RbLi2SbS4 (I-42m)
functional: r2SCAN+rVV10
calculated lowest direct bandgap including spin-orbit interaction: 2.55 eV